When the Rh-Pt-Zn compound RhPt2Zn6 (space group C2/m) is calculated with r²SCAN, the total DOS at the Fermi energy calculated with SOC is 0.24 per eV per atom and the E_coh with spin-orbit coupling is 3.13 eV/atom.
When Ag5Au2Zn4 (space group C2/m) is calculated with r²SCAN, the total DOS at the Fermi energy calculated with SOC is 0.24 per eV per atom.
When Hf3Ta2Ge3 (space group P63/mcm) is calculated with r²SCAN, the total DOS at the Fermi energy calculated with SOC is 0.51 per eV per atom.
We ran r²SCAN on the Ti-Cu-Au compound Ti4CuAu3 (space group P4mm) and found that its total DOS at the Fermi energy calculated with SOC is 0.51 per eV per atom.